gas-phase dissociative ionization e⁻ + TaCl5(SMe2) → TaCl5⁺ + Me2S + 2 e⁻ by PBE0-D3(BJ)//ωB97X-D3(BJ) (remark: not checked against measurements) -> thermochemical threshold energy at 0 K 11.10 eV
amorphous solid W$_{36}$Si$_{54}$N$_{10}$, melt-quenched, atoms at rest by r2SCAN + Kubo-Greenwood on PBEsol geometries (remark: this method missed its lab check on glasses; the true value may be far higher, owing to localization; such Si-rich glasses come out far too low; a learned potential made the glass) -> residual resistivity 307 μΩ cm